Computed values

Calculations on a Ga atom (bonded to 4 O; 2.37 Å from the defect) at interstitial H (charge -1; as a hydroxyl; nearest metals Ga at 2.4 Å, Ga at 2.5 Å, Ga at 2.7 Å, In at 2.8 Å and Ga at 2.9 Å) in InGaZnO4 in the amorphous state with LAK on r2SCAN geometries (remark: such values missed their lab check; a learned potential made the glass; it may ionize in a larger cell; metals trap two of the electrons, and in HSE06 such forms are almost never as stable as charge +1) yield a quadrupole coupling C_Q of ⁷¹Ga of 16.3 MHz.